crystal	space group	functional	ΔEf [eV per atom]	lab value
Sr2CdIrO6	P21/c	r²SCAN	-1.9	-
Sr8PbZn15O24	Pmm2	HSE	-1.8	-
triclinic Na2Si25C24H15I	P1	r²SCAN	-0.3	-
tetragonal tantalum pentoxide (Ta2O5)	P4/nmm	HSE	-2.9	Ta2O5 (phase not stated): formation enthalpy -489 kcal/mol (298 K)
TiV2ReHg2	P4/nmm	r²SCAN	-0.1	-
tetragonal ordered Mg0.75Zn0.25Te	I-42m	r²SCAN	-0.9	-
Cs15NaPd8I16Cl32	C2	HSEsol	-1.2	-
triclinic CuVO3	P-1	r2SCAN+U	-1.8	-
triclinic In15IrTaV15O64	P1	r²SCAN	-2.2	-
hexagonal AuReN2	P-6m2	r²SCAN	0.0	-
RaGeO3	R-3m	r²SCAN	-2.3	-
orthorhombic Zr3RuOs2B3	Pmma	r²SCAN	-0.7	-
Mg19OsS20	Pmmm	r2SCAN+rVV10	-1.6	-
Ti7N8	P-43m	GGA-PBEsol	-1.7	-
PbBe3O4	P-62c	HSE	-2.3	-
orthorhombic BaNb2MoO6	Cmcm	r²SCAN	-2.8	-